When the gas-phase ion-pair formation e⁻ + ScH(NMe2)2 → Sc(NMe2)2⁺ + H⁻ + e⁻ is calculated with CCSD(T)//ωB97X-D3(BJ) (remark: not checked against measurements), the thermochemical threshold at 0 K is 7.87 eV.

When the 60 Ga atoms in non-crystalline Ga-Zn oxide of metal composition Ga:Zn = 5:1 (pristine structure from quench run 6) is calculated with LAK on r²SCAN geometries (remark: such values missed their lab check; a learned potential made the glass), the site-averaged absolute value of C_Q for ⁷¹Ga (all Ga sites) is 15.6 MHz, the average absolute nuclear quadrupole coupling constant (C_Q) of ⁷¹Ga for the 43 sites with 4-fold oxygen coordination is 16.4 MHz, the average absolute nuclear quadrupole coupling constant (C_Q) of ⁷¹Ga for the 14 sites with 5-fold oxygen coordination is 12.1 MHz and the average absolute nuclear quadrupole coupling constant (C_Q) of ⁷¹Ga for the 3 sites with 6-fold oxygen coordination is 19.6 MHz.

When a rhenium-on-germanium substitution in ordered GeSe0.25S0.75 (space group P-1) (chemically ordered alloy, 2i lattice site, coordination shell of 2 S and 1 Se with mean radius 2.48 Å) is calculated with r²SCAN+rVV10 with HSE06 band edges (remark: such peaks were too low in GaN), the peak photon energy emitted if electron capture by the 0 charge state is radiative is 0.83 eV.

We ran r²SCAN on Hf at the Mo(110)/TiN(111) coincidence interface with N-terminated TiN (ground-state solute site, one solute per 0.98 nm² of interface, lattice-matched at 14:13 surface cells with a 0.8° twist, TiN strained by 0.2% and -2.7%) (remark: an idealized interface, with no sites tried inside the TiN) and found that its distance between the hafnium solute and its closest nitrogen neighbor is 2.13 angstrom, its distance between the hafnium solute and its closest molybdenum neighbor is 2.73 angstrom, its Q_Bader(Hf solute) is 1.72 e and its Voronoi volume of the Hf solute is 14.1 Å3.

When 2H-WSe2 (P63/mmc) with F on 1% of the Se sites (3.2×10²⁰ cm⁻³) (bulk layered crystal, periodic array of neutral dopants, at the undoped r2SCAN+rVV10 lattice, site symmetry m, no spin-orbit coupling) is calculated with LAK on r²SCAN+rVV10 geometries (remark: not checked against measurements; another form is close in energy, and other methods may prefer it), the rms electron–impurity matrix element times supercell volume at momentum transfer 0.76 Å⁻¹, 0.01 eV from the band edge is 34 eV Å³.

When oxygen-vacancy–hydrogen complex near the interface of an amorphous HfO2 film on amorphous SiO2 (2.7 Å deep in a-HfO2, measured from interface 1) is calculated with TASK (remark: one site in one model; the glass itself may hold the carrier; includes a wider rearrangement of the stack; the same calculation in HSE06 missed its lab check), the thermodynamic charge-state transition energy (+1/-1) measured from the valence band top of amorphous HfO2 is 4.37 eV.

When the reaction GeH4(g) + NH2* → NH(GeH3)* + H2(g) (exchange with a surface group; the molecule's Ge atom gives one of its own H atoms to the leaving group, and takes the surface's) at a surface Al atom on otherwise clean AlN(10-10) surface (next to an H-covered N atom, in-plane cell area 1.23 nm²) is calculated with RPBE//r²SCAN+rVV10 (remark: not checked against measurements; a lower path may exist; the reference surface relaxed to a lower form; the surface rearranged as it relaxed), the transition-state energy relative to an intermediate is 3.08 eV, the ΔETS with reactants at infinite separation as reference is 2.61 eV and the activation energy of the reverse reaction starting from the adsorbed products is 2.13 eV.

When an O atom (bonded to 3 Ga; 3.29 Å from the defect) at interstitial H (charge +1; as a hydroxyl; nearest metals Ga at 2.4 Å, Ga at 2.4 Å, Ga at 2.6 Å, Ga at 2.7 Å and Ga at 3.4 Å) in amorphous Ga2O3 is calculated with r²SCAN (remark: not checked against measurements; a learned potential made the glass; without the cell's charged background, about 0.2 eV higher per unit of positive charge; with the core hole its sign may differ), the O 1s binding energy shift in the initial-state approximation, relative to the O mean in the pristine film is 0.16 eV and the initial-state chemical shift of the O 1s XPS binding energy from the same atom's defect-free value is 0.11 eV.

We ran transition-state theory on r²SCAN+rVV10 on the reaction O-H* + Al(iBu)3 → O-Al(iBu)2* + isobutane (first ligand exchange) on α-cristobalite SiO2(101) at a hydroxyl coverage of 4.9 nm⁻² (one OH per silanol Si) (cell area 1.63 nm²) (remark: this method missed its lab check on barriers) and found that its log10(kf/s⁻¹) at 100 °C starting from the adsorbed pre-reaction complex is 7.2, its log10(kf/s⁻¹) at 200 °C starting from the adsorbed pre-reaction complex is 8.4, its log10(kf/s⁻¹) at 300 °C starting from the adsorbed pre-reaction complex is 9.2 and its log10(kf/s⁻¹) at 400 °C starting from the adsorbed pre-reaction complex is 9.7.

We ran r²SCAN+rVV10 on r²SCAN geometries on an added Fe atom in a-Al2O3 (q = -1, midgap Fermi level, mean over the most stable site in each supercell) (remark: not checked against measurements; a learned potential made the glass) and found that its formation energy in the Fe-rich limit (bulk Fe reference) is 4.81 eV and its solution energy relative to an isolated Fe atom is -0.08 eV.

We ran HSE on iron hopping between interstitial positions in 3C-SiC (space group F-43m) (path: the lowest for long-range travel, charge +2) (remark: a change of spin could lower the barrier; not checked against measurements) and found that its migration energy is 2.58 eV, its migration volume ΔVm = ∂Em/∂P is 8.5 Å3, its minimum ∂Em/∂ε_biax over orientations, (001) plane, tensile strain positive is -176 meV/%, its strain derivative of the migration barrier for biaxial strain in the (001) plane (tensile positive), maximum over orientations is -154 meV/%, its minimum strain derivative of the migration barrier over orientations, uniaxial stress along [110] (tensile strain positive) is -174 meV/% and its upper limit over orientations of the slope of hopping barrier versus tensile strain, uniaxial loading along [110] is 7 meV/%.

When the gas-phase protolysis MoCp2Cl2 + N2H4 → Mo(NH2NH)CpCl2 + CpH is calculated with ωB97X-D3(BJ), the S(TS) − S(reactants) at 298 K and 1 bar, triplet path, step 2 of 2, reactants at infinite separation is -149.4 J/(mol K) and the zero-point contribution to the transition-state enthalpy relative to the separated reactants, triplet path, step 2 of 2 is -15.6 kJ/mol.

We ran RPBE-D3(0) on r²SCAN+rVV10 geometries on one H2O molecule on free-standing graphene with a 16-atom hole (four rings, fused as in pyrene) whose 10 rim atoms each carry one F (physically adsorbed) (remark: the spin state depends on the k-mesh) and found that its total spin moment Ms is 0.01 μ_B.

When a silicon-on-aluminum substitution paired with interstitial oxygen in α-Al2O3 (charge 0, spin 1/2, about C1 symmetry, nucleus: O with 4 Al at 1.86 to 1.98 Å, 4.04 Å from the atom with the most spin) is calculated with r²SCAN on HSE06 geometries (remark: this charge is never the stable one; in a test radical the isotropic part was over 25% off the all-electron value), the ¹⁷O A_iso is -21.9 MHz and the uniaxial hyperfine constant b of the oxygen-17 nucleus (A∥ = a + 2b) is -5.86 MHz.

We ran transition-state theory on RPBE on W on Ru(0001)-supported pseudomorphic bilayer Pd (one adatom) (remark: not checked against measurements; the added element's arrangement is assumed; the prefactor is assumed, and may be tenfold off) and found that its adatom-surface atom exchange rate per path at 25 °C is 9700 s⁻¹, its adatom-surface atom exchange rate per path at 100 °C is 710000 s⁻¹, its adatom-surface atom exchange rate per path at 250 °C is 1e+08 s⁻¹ and its adatom-surface atom exchange rate per path at 400 °C is 1.8e+09 s⁻¹.

When the etch step (*Ge)2(*SiCl)GeCl → the surface without it + GeCl2(g) (GeCl2 leaving, with its neighbour's Cl; once the site has reacted with 1 Cl2) on bare Si0.5Ge0.5(100), with buckled dimers (p(2×2)) (1.22 nm² cell) is calculated with r²SCAN+rVV10 (remark: one random arrangement of the alloy; the saddle covers only part of the step; the saddle may be that of another motion), the ZPE correction to the activation barrier is -0.06 eV.

We ran r²SCAN molecular dynamics on the recoil ejection of F from the surface of monoclinic-phase ZrO2 (-111), bare prior to replacing O with 2 F (0.8 per square nanometre) (T = 0 K, cell area A = 1.33 nm², E_recoil = 8.194 eV, outward and ⊥ surface, F bound to 2 substrate Zr atoms, height −0.18 Å relative to the topmost atom, single trajectory) (remark: the fragment may still share charge with the slab where its flight was stopped) and found that its magnetic moment from the spin density inside the F's atomic spheres at a simulation time of 55.68 fs is 0.26 μ_B.

We ran HSE06 on r²SCAN+rVV10 geometries on a free-standing (101) film of 8 cation layers cut from non-polar orthorhombic (Pbcn) Hf0.5Zr0.5O2 (indexed on a 4.9 × 5.7 × 5.2 Å cell, Hf and Zr in alternate planes, bare) (remark: not checked against measurements; it may have no barrier to the lower form; only metastable) and found that its magnitude of the vacuum-level offset between the two faces is 0.06 eV.

When a gain peak (mostly the Si-H stretch of SiH bonded to three Si; the lower in wavenumber of 2 such) in the infrared difference spectrum (after less before, reacting groups only, field normal to the surface, 20 cm-1 line width) of the step Ga(CH3)3(g) → Ga(CH3)2* + CH3* (at two bonded surface atoms (bare Si and bare Si)) on otherwise H-covered Si(110) (1.3 nm² cell) is calculated with r²SCAN+rVV10 (remark: not checked against measurements; the product may have lower forms), the IR band strength gained per cell, quoted for a single line with the same peak height is 12 km/mol.

We ran r²SCAN on HSE06 geometries on a fluorine-on-oxygen substitution paired with a lutetium-on-hafnium substitution in baddeleyite-type HfO2 (charge -1, spin 1/2, on the O site with 3 Hf at a mean 2.08 Å, about C1 symmetry, nucleus: O with 4 Hf at 2.12 to 2.29 Å, 2.13 Å from the atom with the most spin) and found that its eQV_zz/h at the ¹⁷O nucleus is 0.33 MHz and its Voronoi atomic spin population ρ is 0.085 electrons.

When Si–O bond scission by water in the low-k SiOCH cluster model Si(CH3)(OH)2–OSiH3 under aqueous conditions (2 additional explicit water molecules, pure water, associative mechanism) is calculated with ωB97M-V/SMD//B3LYP-D4 (remark: this method missed its lab check; the change with temperature is unreliable), the ΔG‡ at 80 °C (maximum rise in G from the reactants or any prior minimum) is 127.9 kJ/mol, the log10 of the pseudo-first-order Eyring rate constant per bond in s⁻¹ at 80 °C in pure water is -6.0, the ΔG‡ at 160 °C (maximum rise in G from the reactants or any prior minimum) is 144.4 kJ/mol and the log10 of the pseudo-first-order Eyring rate constant per bond in s⁻¹ at 160 °C in pure water is -4.5.

We ran ωB97X-D3(BJ) on the transition state of the gas-phase reaction Ru(dmpd)2 + Si(OH)(NH2)3 → Ru(OSi(NH2)3)(dmpd) + Hdmpd (singlet path; second reactant: a molecular model of a silanol on nitride; surface modeled: silicon nitride; Hdmpd: 2,4-dimethyl-1,3-pentadiene, dmpd: 2,4-dimethylpentadienyl) and found that its magnitude of the imaginary vibrational frequency is 1332 cm^-1 and its Hirshfeld group charge Q of the atoms originating from the first reactant is 0.11 e.

When osmium diffusing by the vacancy mechanism in Cu (space group Fm-3m) (Cu-site substitutional–vacancy pair, vacancy also on the Cu site) is calculated with optB86b-vdW on r²SCAN geometries (remark: the same calculation in r2SCAN missed its lab check on differences between solutes), the activation energy of diffusion with equilibrium vacancies is 2.57 eV and the Q at fixed vacancy concentration is 1.43 eV.

We ran r²SCAN + one-dimensional multiphonon theory with HSE06 coupling on Sb on Ga's site in zinc-blende GaP (space group F-43m) (net spin 0 μB at charge 0 and 1 μB at charge -1) (remark: one charge would lose its carrier to a band; such values missed their lab check badly, and real capture can be far faster) and found that its direct multiphonon electron capture cross-section at 300 K, charge state 0 is 3.7e-16 cm².

When the gas-phase oxidative addition Ir(C2H4)(acac) + CH3OH → IrH(C2H4)(CH3O)(acac) (acac: acetylacetonate) is calculated with r²SCAN-D4//ωB97X-D3(BJ) (remark: the same calculation in ωB97M-V missed its lab check on activation energies), the Δ‡H at 298 K (singlet PES, referenced to separated reactants) is -79.7 kJ/mol.

We ran rev-vdW-DF2 on dissociation of adsorbed SiCl4 into SiCl3* and Cl* on Si-terminated MoSi2(112) (tetragonal phase) bearing 2.4 (CH3)3CN per nm² (supercell area of 1.65 nm²) (remark: this method missed its lab check on clean surfaces' barriers; the barrier may be too high, as the path starts above the reactants' lowest state; the surface itself rearranges; the layer rearranges into a higher form than its reference, and a lower one may exist; the barrier may be too low, as DFT didn't follow the whole path) and found that its forward barrier Ea,fwd, referenced to the adsorbed reactant is 1.65 eV and its energy of the activated complex relative to the reactant in the gas phase is 1.24 eV.

When W diffusion along the coincidence-site-lattice interface between Rh(111) and Al-terminated α-Al2O3(0001) (surface cell ratio 3:1, misorientation 30°, ε1 = -2.2% and ε2 = -2.2% in Al2O3) is calculated with RPBE (remark: the same calculation in r2SCAN missed its lab check; an idealized interface; the cell's two interfaces act on each other across the thin layer), the segregation energy, E_seg, with respect to the most stable bulk site in Rh (negative for attraction) is -0.32 eV.

When an O atom (bonded to 1 In, 1 Ga and 2 Zn; 2.79 Å from the defect) at an O vacancy (charge 0; the missing O was bonded to 2 In and 2 Zn; nearest metals Zn at 1.5 Å, In at 1.9 Å, In at 2.0 Å, Zn at 2.9 Å and Zn at 3.5 Å) in In-Ga-Zn oxide (amorphous, 5:1:3 metal atomic ratio) is calculated with r²SCAN (remark: such values missed their lab check; a learned potential made the glass; the structure isn't a minimum in HSE06), the NQCC C_Q for ¹⁷O is 2.58 MHz and the quadrupole asymmetry parameter η is 0.80.

When the ZrI4-then-SiH3N(CH3)2 thermal ALD process for ZrSi2 on Si-terminated ZrSi2(021) (axes c < a < b) (doses: 10 Pa for 2 s then 100 Pa for 10 s, with 5 s purges) is calculated with a mean-field microkinetic model on rev-vdW-DF2 (worse than guessing on published processes) (remark: this model missed its lab check; some by-products' volatility is assumed; saturation is unsure, as dense layers rebuild the surface; no growth of ZrSi2, with solid C favoured; that may be false, as this functional puts deposition too far uphill), the net areal density of Si atoms added per cycle at 200 °C is 0.00 atoms/nm² and the net areal density of Zr atoms added per cycle at 200 °C is 0.00 atoms/nm².

When a near-interface O vacancy in polar-face SiO2/4H-SiC interface model 4 (3.3 Å into the amorphous SiO2 from interface 1, the Si face, (0001), of 4H-SiC against SiO2, total charge 0, reaction: Si-Si + a free H atom → Si• + H-Si, or a bridge of H) is calculated with HISS + transition-state theory with a kT/h prefactor (remark: one path at one site in one model; may include a change elsewhere in the stack; not checked against measurements), the log10 of the ZPE-corrected reverse rate constant in s⁻¹ at 125 °C is -16.3 and the log10 of the ZPE-corrected reverse rate constant in s⁻¹ at 400 °C is -4.1.

We ran rev-vdW-DF2 on the reaction Ir(cod)(Cp)* → Ir(cyclo[CCHCHCHCH])(cod)* + H* on Ir(211) precovered with 1.6 (Cp) per nm² (1.82 nm² cell, cod: 1,5-cyclooctadiene) (remark: the barrier may be far too high, as the path may not begin at the reactant's lowest pose) and found that its carbon-hydrogen distance in the activated complex (bond being broken) is 1.46 angstrom, its rigid-slab imaginary frequency at the first-order saddle point, given as a positive number is 737 cm^-1, its net Bader charge of the adsorbate at the transition state is -0.32 e and its ZPE correction to the forward barrier is -0.25 eV.

When a Ga atom (with a share of the trapped electrons; neighbours O at 1.85, 1.86 and 1.93 Å; nearest metal Ga at 2.47 Å; 4.62 Å from the defect) at interstitial H (charge -1; as a hydroxyl; nearest metals Ga at 2.5 Å, Ga at 2.7 Å, Ga at 3.1 Å, Ga at 3.3 Å and Ga at 3.3 Å) in amorphous Ga-Zn oxide (Ga:Zn = 2:1) is calculated with r²SCAN ΔSCF (remark: not checked against measurements; a learned potential made the glass; metals trap two of the electrons; includes a lasting rearrangement of the glass; without the cell's charged background, about 0.2 eV higher per unit of positive charge), the Ga 2p XPS binding energy shift vs. the mean over Ga atoms in the defect-free film is -0.27 eV.